First-principles data

| Formula | System | Method | Remark | Shortest distance from the molecule's Cl to an inhibitor's H [Å] | Precursor Ti height above the top non-hydrogen atom of the undisturbed layer [Å] | net Bader charge of the adsorbed molecule [e] |
|---|---|---|---|---|---|---|
| clean Ru(0001) surface | TiCl4 adsorbed on a full inhibitor layer of bis(dimethylamino)dimethylsilane (bound by SiMe2(NMe2)2 → SiC6H17N2* + ½ H2; 1.9 per nm²), 1.57 nm² surface unit cell | r2SCAN+rVV10 | it binds more strongly between the inhibitors; the adsorbed precursor is ionized, so this holds only at about one per cell | 2.76 | 1.3 | -0.58 |